First-principles data

With r²SCAN+rVV10, we obtain for the reaction C4H7O* + H2 → butanal + H* at a full inhibitor layer of butanal (bound by butanal → C4H7O* + ½ H2; 5.4 per nm²) on clean Pt(111) surface (1.67 nm² cell) (remark: an unconfirmed saddle) a Bader charge of the reacting Pt atom at the transition state of 0.03 e and a Bader charge of the reacting C atom at the transition state of 0.97 e.